{"formula": "Y,Nb-codoped polar orthorhombic HfO2 (Pca2₁) with 6.25% Y and 6.25% Nb on the cation sites", "case": "stress-free, one quasi-random Hf28Y2Nb2O64 cell", "xc": "DFT-LDA", "remark": "not checked against measurements", "Hill bulk modulus [GPa]": 232, "Hill shear modulus [GPa]": 116}